Computed values

HSE06 run on N on O's site in amorphous InGaZnO4 (cooled at 270 K/ps), at an O site originally bonded to Zn at 1.87 Å, Zn at 1.98 Å, In at 2.08 Å, In at 2.22 Å (remark: a learned potential made the glass; not checked against measurements, and a related check on crystals missed; the RPA puts such levels lower in energy; one site in one model; includes a lasting rearrangement of the glass) finished: (+1/-1) CTL below the CBM = 0.69 eV
HISS run on F_O in amorphous In-Ga-Zn-O (In:Ga:Zn = 1:3:6), O site initially coordinated by four Zn (1.97, 1.97, 1.98, 2.07 Å), Fermi level at the CBM, chemical potentials from ½F2 and ½O2 (remark: a learned potential made the glass; not checked against measurements; one site in one model) finished: E_f (q = +1) = -0.34 eV